Formula; Space group; Theory; Remark; Effective mass of electrons [m₀]
ordered Na0.5Li0.5Ta0.5Nb0.5O3; R3, #146; DFT-PBEsol; doubtful; 2.89
Na2CdSnTe4; I-42m, #121; DFT-PBEsol; doubtful: the gap is so narrow that the bands may be inverted; 0.21
Ca4BiSbO; Cmcm; DFT (LDA); -; 0.18
Cs2NbSbW2O12; C2/m, #12; DFT (r2SCAN); doubtful; 2.36